Computed values

monoclinic ordered SnS1.5Se0.5 (space group P21/m, No. 11)
functional: PET-OMAD-S+D3(BJ) (machine-learned potential)
energy relative to the P2/m order: -1.529 meV/atom

monoclinic BiSbTe3 (space group P21/m, No. 11)
functional: PET-OMAD-S+D3(BJ) (machine-learned potential)
energy relative to the P2/m order: -0.322 meV/atom

triclinic ordered W0.75Mo0.25 (space group P-1, No. 2)
functional: SCAN
remark: doubtful: it includes the strain energy of another functional's geometry
energy relative to the P2/m order: -0.930 meV/atom

orthorhombic ScInAl2N4 (space group Imma, No. 74), Imma-ordered, unlike-pair fraction 46%
functional: GGA-PBEsol
energy relative to the P2/m order: 1.268 meV/atom

monoclinic ordered Ta0.5Nb0.5W (space group C2/m, No. 12), C2/m-ordered, unlike-pair fraction 67%
functional: SCAN
remark: doubtful: it includes the strain energy of another functional's geometry
energy relative to the P2/m order: -9.633 meV/atom